r2SCAN+U run on FeLi₃HP₂O₈ (P1̄, No. 2) finished: nearest-neighbour bond length d(H–O) = 1.20 Å, nearest-neighbour bond length d(P–O) = 1.53 Å, nearest-neighbour bond length d(Li–O) = 1.94 Å, nearest-neighbour bond length d(Fe–O) = 2.04 Å
r2SCAN+rVV10 run on K2CeDySe4 (P2/m) finished: m*_DOS (electrons) = 1.1 mₑ, effective DOS Nc (T = 300 K) = 2.8e+19 cm^-3, ΔE to next CB (same spin) = 0.00 eV, energy separation to the opposite-spin conduction band minimum = 0.08 eV, density of states effective mass of holes = 16 mₑ, effective density of states at the valence band edge at 300 K = 1.5e+21 cm^-3
r2SCAN shifted to the HSE06 gap run on RuLuBa₂O₆ (Fm3̄m, No. 225) finished: optical absorption coefficient for vertical transitions at a wavelength of 589 nm = 0.00 per μm, ideal PCE at 0.5 μm absorber thickness (direct transitions only) = 5.4 %
r2SCAN with spin–orbit coupling run on CrMg₂LaN₄ (Pmn2₁, No. 31) finished: magnetic polarization J (spin only) = 0.11 T